Calculations on the etch step (*Ge)2(*GeCl)SiCl → the surface without it + SiCl2(g) (SiCl2 leaving, with its neighbour's Cl; Ge in place of three of the site's Si neighbours) on Si(100)(2×1)-Cl, one Cl atop each dimer atom (1.18 nm² supercell) with r2SCAN+rVV10 (remark: for the first to leave a perfect terrace) yield a zero-point correction to the reaction energy (to the separated products) of -0.11 eV.

Calculations on the reaction PH2* + H* → PH* + H2(g) (elimination from an adsorbed fragment; the group's H leaves with the other site's H) at the two atoms of one dimer (Ge-PH2 and Ge-H) on otherwise H-covered Si(001)-2×1 (2.36 nm² cell) with r2SCAN+rVV10 (remark: its electronic state is in doubt; the path's product lies well above the lowest) yield a zero-point correction to the reaction energy (to the separated products) of -0.19 eV.